{"formula": "Bi₃SbTe₆", "sg": "R3̄m, No. 166", "case": "Fᵢ, an ordered alloy", "xc": "r²SCAN+rVV10", "r_min(F–Bi), charge state q = +1 [Å]": 2.24}